First-principles data

Rh3Sn [Pm-3m], Zn substituting for Sn, 1 in 8 by HSE06 (remark: doubtful) -> substitution energy E_sub 1.06 eV